Simulation summary

Within DFT-PBEsol, Ar substituting for W at a ⟨100⟩ edge dislocation in cubic W (tungsten) (Im-3m, cubic) (Burgers vector b = ⟨100⟩, ξ = ⟨011⟩, glide on (011), linear defect density of 1 per 8.9 Å) is found to have a bulk value of the shortest Ar bond length of 2.73 Å and a Lowdin charge of Ar, bulk of 0.47 e. One HF molecule in amorphous SiO2 structure of typical density obtained via bond-switching moves (guest in the most stable position of one cell, its centre 2.6 Å from the nearest atom of the empty glass, nearest guest–host pair H–O at 1.66 Å) was studied in r²SCAN on r²SCAN+rVV10 geometries (remark: not checked against measurements; the glass is a bond-switching model), where its gas insertion energy E_ins (w.r.t. the free gas, negative for binding) equals -0.48 eV. Within r²SCAN+rVV10, the etch step (*N)(*O)2SiF + HF(g) → (*N)(*O)SiF2 + *OH (HF breaking the Si-O back bond) on amorphous Si2N2O with 1.7 NH2, 3.4 OH and 3.4 NH per nm² (at the Si that starts bonded to F at 1.59, O at 1.62, O at 1.62 and N at 1.70 Å, whose 1.62 Å bond breaks, 1.18 nm² cell) (remark: one patch of a glass that a learned potential made; one site of one small amorphous model; the surface is metastable, as it has a lower form) is found to have a partial atomic charge (Hirshfeld) of the reacting Si in the transition structure of 0.56 e, a partial atomic charge (Hirshfeld) of the reacting F in the transition structure of -0.24 e and a partial atomic charge (Hirshfeld) of the reacting H in the transition structure of 0.14 e. A Ga atom (neighbours O at 1.83, 1.98, 2.10 and 2.21 Å; H at 1.56 Å; nearest metal Ga at 2.95 Å; 1.56 Å from the defect) at an O vacancy holding two H (charge 0; as two H on metals; the missing O was bonded to 3 Ga; nearest metals Ga at 1.9 Å, Ga at 2.3 Å, Ga at 2.4 Å, Ga at 2.9 Å and Ga at 3.0 Å) in amorphous In-Ga oxide (In:Ga = 1:2) was studied in DFT-r2SCAN (remark: such values missed their lab check; a learned potential made the glass), where its ⁷¹Ga quadrupole coupling constant (C_Q) equals -42.5 MHz and its asymmetry parameter of the nuclear quadrupole interaction equals 0.24. Within binary-encounter-Bethe (BEB) theory on G0W0 levels//ωB97X-D3(BJ), gaseous GeMe4 (name: tetramethylgermane) (remark: not checked against measurements) is found to have a Maxwellian-averaged ionization rate coefficient at an electron temperature of 2 eV of 3.6e-16 m³/s, a Maxwellian-averaged ionization rate coefficient at an electron temperature of 3 eV of 3.2e-15 m³/s, a Maxwellian-averaged ionization rate coefficient at an electron temperature of 5 eV of 2.2e-14 m³/s and a Maxwellian-averaged ionization rate coefficient at an electron temperature of 10 eV of 1.2e-13 m³/s. the gas-phase protolysis TaHBr4 + H2 → TaH2Br3 + HBr was studied in PW6B95-D3(BJ)//ωB97X-D3(BJ) (remark: the same calculation in ωB97M-V missed its lab check on activation energies; the saddle lies below the separated products), where its ΔH‡(298 K) relative to separated reactants on the singlet surface equals 132.1 kJ mol⁻¹. Silicon diffusion via vacancies in cubic ZrC (zirconium carbide) (Fm-3m, cubic) (Zr sublattice, paired with V_Zr, rich limits at the elemental references or the onset of spontaneous vacancy formation, other compounds not considered) was studied in RPBE on r²SCAN geometries (remark: the same calculation in r2SCAN missed its lab check; a lower path may be missing; diffusion in real samples may be far faster), where its activation energy of diffusion with equilibrium vacancies, Zr-rich equals 8.25 eV and its activation energy of diffusion with equilibrium vacancies, C-rich equals 7.38 eV. The reaction Br(surface) + HF(g) → F(surface) + HBr(g) on F-exchanged Si(100)-(2×1):Br (one Br per dimer atom) with 0.8 Br per nm² converted to F (cell area 1.18 nm²) was studied in RPBE//r²SCAN+rVV10 (remark: r2SCAN+rVV10 missed its lab check on metals), where its average reaction energy from zero to this coverage equals -0.38 eV. Within binary-encounter-Bethe (BEB) theory on G0W0 levels//ωB97X-D3(BJ), gaseous SiH3Et (name: ethylsilane) (remark: not checked against measurements) is found to have a total electron-impact ionization cross section Q_ion(12 eV) of 0.0923 Å², a total electron-impact ionization cross section Q_ion(15 eV) of 1.28 Å², a total electron-impact ionization cross section Q_ion(20 eV) of 3.91 Å², a total electron-impact ionization cross section Q_ion(30 eV) of 7.59 Å², a total electron-impact ionization cross section Q_ion(50 eV) of 10.2 Å² and a total electron-impact ionization cross section Q_ion(70 eV) of 10.6 Å². Within BEEF-vdW on rev-vdW-DF2 geometries, an ordered monolayer of the phosphonic acid C11H23O3P (R-PO(OH)2 → RPO3H* + ½ H2, R = undec-10-enyl) on bare Cu(100) substrate (remark: not checked against measurements; a small difference, which magnifies errors) is found to have a ΔE per added molecule (3.94 → 4.51 molecules/nm², ΔE < 0 favorable) of -2.1 eV. The reaction BaCl* + F* → Ba vacancy + BaFCl(g) at a top Ba atom (originally bonded to 7 F) on BaF2(111) (1.48 nm² cell) was studied in ωB97M-V//r²SCAN+rVV10 (remark: not checked against measurements), where its desorption energy of the volatile etch product equals 6.19 eV. Bismuth substituting for tin in rutile tin dioxide (P4_2/mnm, tetragonal) (minimum-energy configuration at every charge state) was studied in DD-r²SCAN (remark: not checked against measurements), where its relaxation volume in charge state 0 equals 8.7 Å³. Within rev-vdW-DF2, CHCHCCO* → CHCHC* + CO* on Ir(100) (remark: this method missed its lab check) is found to have an activation energy (E_a) relative to the adsorbed reactant state of 0.45 eV. Ni solute at the (11-21)[1-100] STGB in hcp Ru (replacing Ru, 1.19 solute atoms per nm²) was studied in DFT-r2SCAN, where its d_min(Ni-Ru) equals 2.51 Å, its Ni solute Bader net charge equals 0.02 e and its change in grain boundary normal expansion with respect to the clean boundary equals -0.02 Å. The ligand transfer F* + SnCl2 → Cl* + SnFCl, which hands Cl to a top Hf atom (originally bonded to 5 F and 3 O) on HfO2(-111) (monoclinic, fluorinated surface, 18.3 F/nm²) (cell area 1.31 nm²) was studied in ωB97M-V//r²SCAN+rVV10 (remark: not checked against measurements; the starting site has a lower form; the surface is metastable, as it has a lower form), where its energy of adsorption before the reaction step (negative if bound) equals -1.21 eV and its E_rxn for the most stable form of the surface found, isolated reactants to isolated products equals 0.63 eV. the reaction Hf(NH3)(Cp)* → Hf(NH3)* + (Cp)* on Hf/N-terminated HfN(100) was studied in harmonic transition-state theory on optB88-vdW//rev-vdW-DF2 (remark: the same calculation in rev-vdW-DF2 missed its lab check on barriers; only an estimate, as no saddle converged), where its base-10 logarithm of the forward reaction rate constant in s⁻¹ at 200 °C equals -5.1, its base-10 logarithm of the forward reaction rate constant in s⁻¹ at 300 °C equals -1.9, its base-10 logarithm of the forward reaction rate constant in s⁻¹ at 400 °C equals 0.4 and its log10 of the reverse reaction rate per site in s⁻¹ at unit coverages and 300 °C equals 2.9. An O atom (bonded to 1 Ga and 3 Zn; 3.82 Å from the defect) at an O vacancy (charge +2; the missing O was bonded to 1 Ga and 3 Zn; nearest metals Zn at 2.3 Å, Zn at 2.4 Å, Zn at 2.7 Å, Ga at 3.0 Å and Ga at 3.5 Å) in amorphous gallium-zinc oxide (1:2 Ga:Zn) was studied in DFT-r2SCAN (remark: such values missed their lab check; a learned potential made the glass), where its ¹⁷O quadrupolar coupling constant C_Q equals -2.08 MHz and its asymmetry parameter of the nuclear quadrupole interaction equals 0.10. Within ωB97X-D3(BJ), the gas-phase protolysis Ti(N(CH3)2)2Cl2 + HI → Ti(N(CH3)2)Cl2I + HN(CH3)2 is found to have an entropy of activation at 298 K and 1 bar (singlet pathway, from separated reactants) of -146.0 J/(mol K) and a change in zero-point energy on going from the free reactants to the singlet transition state of 2.5 kJ mol⁻¹. An O atom (bonded to 1 In and 2 Ga at 1.86 to 2.09 Å) in amorphous In-Ga oxide (In:Ga = 1:5) (defect-free, quenched sample 4) was studied in LAK on r²SCAN geometries (remark: such values missed their lab check; a learned potential made the glass), where its ¹⁷O quadrupolar coupling constant C_Q equals 4.81 MHz. Br trapped at a vacancy of Ni in NiSi (Pnma) (Br next to 5 Ni and 3 Si, one Si atom moved from its own site to a site of Ni) was studied in PBEsol on rescaled r²SCAN geometries (remark: not checked against measurements; the small cell strains the interstitial, raising its energy), where its interstitial Br–vacancy binding energy without zero-point correction (positive = attractive) equals 2.01 eV and its trapping energy of interstitial bromine at the vacancy (positive if trapping is favourable, including r2SCAN zero-point energy) equals 2.01 eV. A Ga atom (bonded to 5 O; 2.90 Å from the defect) at an O vacancy holding two H (charge +2; as one H on metal and a hydroxyl; the missing O was bonded to 3 Ga; nearest metals Ga at 1.6 Å, Ga at 2.6 Å, Ga at 3.0 Å, Ga at 3.3 Å and Ga at 3.3 Å) in amorphous gallium-zinc oxide (5:1 Ga:Zn) was studied in DFT-r2SCAN (remark: such values missed their lab check; a learned potential made the glass), where its ⁷¹Ga quadrupole coupling constant (C_Q) equals -17.2 MHz and its asymmetry parameter of the nuclear quadrupole interaction equals 0.84. Within DFT-r2SCAN, an O atom (bonded to 1 Ga and 2 Zn; to 1 In, 1 Ga and 2 Zn without the defect; 2.77 Å from the defect) at interstitial H (charge +1; as a hydroxyl; nearest metals Ga at 2.5 Å, Ga at 2.5 Å, In at 2.8 Å, In at 2.8 Å and Ga at 3.2 Å) in amorphous-phase InGaZnO4 (remark: not checked against measurements; a learned potential made the glass; includes a lasting rearrangement of the glass; without the cell's charged background, about 0.2 eV higher per unit of positive charge; with the core hole its sign may differ) is found to have an initial-state O 1s core-level shift (CLS) from the mean O binding energy in the defect-free film of 0.29 eV and an initial-state ΔBE(O 1s) vs. the same atom without the defect of -0.19 eV. An O atom (bonded to 3 Ga; 2.76 Å from the defect) at an O vacancy holding two H (charge +2; as one H on metal and a hydroxyl; the missing O was bonded to 1 In, 2 Ga and 1 Zn; nearest metals Ga at 1.8 Å, Ga at 2.3 Å, In at 2.4 Å, Zn at 2.8 Å and Ga at 3.4 Å) in a-InGaZnO (In:Ga:Zn = 2:3:1) was studied in DFT-r2SCAN (remark: not checked against measurements; a learned potential made the glass; without the cell's charged background, about 0.2 eV higher per unit of positive charge; with the core hole its sign may differ), where its initial-state O 1s core-level shift (CLS) from the mean O binding energy in the defect-free film equals 0.73 eV and its initial-state ΔBE(O 1s) vs. the same atom without the defect equals 0.26 eV. O-vacancy defect near the interface of an amorphous La2O3 film on amorphous HfO2 (distance to interface 2 = 3.2 Å, in a-HfO2, Hf coordination number 3) was studied in DFT-HSE06 (remark: one site in one model), where its net spin moment of the cell at charge +2 equals 0.00 μ_B and its shortest distance between Hf atoms on opposite sides of the vacancy, charge state +2 equals 3.61 Å.